Simulation summary

Mg2GaSbN4 in No. 26; BEEF-vdW; E − E(Pmn21 ordering) 52.76 meV/atom
SiCP2 in No. 10; DFT-r2SCAN (remark: doubtful); E − E(Pmn21 ordering) 29.66 meV/atom